DFT-LDA predicts that a Sc atom occupying a Zr lattice site in barium zirconium oxide in Imma (substitution level 1/8) (remark: doubtful: it includes the strain energy of another functional's geometry) has a substitution energy of 2.43 eV.
rVV10 gives a Cl atom occupying a Te lattice site in I2Sr2Te in P-3m1 (substitution level 1/7) (remark: doubtful) a substitution energy of 0.13 eV.
r2SCAN meta-GGA predicts that a Cd atom occupying a Ga lattice site (next to 2 As, 1 P and 1 Sb) in As3Ga6PSb2 in C2 (substitution level 1/24) (remark: doubtful) has a substitution energy of 0.91 eV.
r2SCAN meta-GGA gives an Y atom occupying a Sr lattice site in BiO6ScSr2 in P21/c (substitution level 1/8) a substitution energy of -1.27 eV.
TM gives an Y atom occupying a La lattice site in Cu2LaZn4 in I4/mmm (substitution level 1/4) (remark: doubtful: it includes the strain energy of another functional's geometry) a substitution energy of -0.25 eV.
vdW-DF-cx gives a Cd atom occupying a Zn lattice site (next to 2 Br and 2 Cl) in ordered ZnCl1.5Br0.5 in Pmm2 (substitution level 1/8) a substitution energy of 0.32 eV.
SCAN gives a Pt atom occupying a Mg lattice site in spinel dimagnesium silicate (substitution level 1/16) (remark: doubtful: it includes the strain energy of another functional's geometry) a substitution energy of 7.84 eV.
r²SCAN+rVV10 predicts that a Si atom occupying a Ga lattice site in Ca2GaIrO6 in C2/m (substitution level 1/4) has a substitution energy of -2.54 eV.